Crystal & Space group & Case & Method & Result \\
\hline
B₂SbAs & P-4m2 & - & PBE & D_calc 5.641 g/cc; average distance from each atom to its closest neighbor 2.158 Å; lattice parameter a 3.563 Å; c-axis length 5.061 Å; ⟨dNN⟩ (B site, 4-fold coordination) 2.187 Å \\
NaAsSSe & R3m & - & PET-OMAD-S+D3(BJ) (machine-learned potential) & elastic stiffness c44 34.14 GPa; ν_VRH 0.226; polycrystalline longitudinal elastic wave velocity vl 4.754 km/s; speed of sound (shear waves, polycrystal) 2.830 km/s; Debye temperature ΘD from the average sound velocity 342.1 K \\
FePt2Cu & Pmmm & +2% uniaxial strain along [010], other dimensions held & PBE & calculated band gap 0.0 eV \\
Ge3Si3N8 & Pm & +0.5% uniaxial strain along [100] & PBE & distance from Si to its farthest first-shell neighbor 1.794 Å; mean ε_trans -0.138 % \\